An isolated sheet of BeZnSi2C2S2 was studied in PBE (remark: doubtful: the cell and its end members may not have kept one structure), where its enthalpy of mixing from the two-dimensional end members BeSiCS and ZnSiCS of the same structure type equals -6.762 meV atom⁻¹.